Simulation summary

polar tetragonal (P4mm) PbTiO$_{3}$(001) slab between the (001) faces of two short-circuited rhodium electrodes, 17 cation planes thick, ending in TiO2, fcc Rh strained to fit the film, abrupt single-domain model | PBEsol on r2SCAN+rVV10 geometries (remark: the same calculation in r2SCAN+rVV10 missed its lab check; carriers spilled into the film in r2SCAN+rVV10, so barriers and fields reflect a pinned band edge, not the interface; includes any change in the interface's bonding) | change in electron barrier height on polarisation reversal (pointing away from the electrode minus towards it) 0.83 eV
polar tetragonal (P4mm) PbTiO$_{3}$(001) slab between the (001) faces of two short-circuited silver electrodes, 17 cation planes thick, ending in PbO, fcc Ag strained to fit the film, abrupt single-domain model | r2SCAN+rVV10 (remark: this method missed its lab check; the electrode is strained by up to 5.0%; sensitive to the k-mesh; a band edge is near the Fermi level in r2SCAN+rVV10, so carriers may spill into the film; includes any change in the interface's bonding) | change in electron barrier height on polarisation reversal (pointing away from the electrode minus towards it) 1.43 eV | electron barrier for polarization away from the electrode minus that for polarization toward it, with the difference scaled to a thick film 2.17 eV | effective charge-screening length l$_{eff}$ 0.105 angstrom
a shorted capacitor of wurtzite GaN (0001) between Ti-ended TiC(111) electrodes, 8 cation planes thick, rock-salt TiC strained to fit the film, abrupt single-domain model | r2SCAN+rVV10 (remark: this method missed its lab check; a band edge is near the Fermi level in r2SCAN+rVV10, so carriers may spill into the film; includes any change in the interface's bonding) | change in electron barrier height on polarisation reversal (pointing away from the electrode minus towards it) -0.94 eV | electron barrier for polarization away from the electrode minus that for polarization toward it, with the difference scaled to a thick film -0.91 eV | effective charge-screening length l$_{eff}$ -0.030 angstrom
Pd(110)/w-AlN(0001)/Pd(110) capacitor in short circuit, 8 cation planes thick, fcc Pd strained to fit the film, abrupt single-domain model | spin-polarized r2SCAN+rVV10 on geometries relaxed without spin (remark: the same calculation in r2SCAN+rVV10 missed its lab check; includes any change in the interface's bonding) | change in electron barrier height on polarisation reversal (pointing away from the electrode minus towards it) 0.89 eV